With r²SCAN, we obtain for orthorhombic InSb [Cmcm] (at p = 2 GPa) a spectral reflectance at 589 nm of 72.01 %, a 589 nm refractive index of 3.625, an extinction coefficient at 589 nm of 5.515, a 193 nm refractive index of 0.709 and an extinction coefficient at 193 nm of 2.189. Measurements on InSb (F-43m) at ambient pressure find a refractive index of 4.2 (at 7300 nm).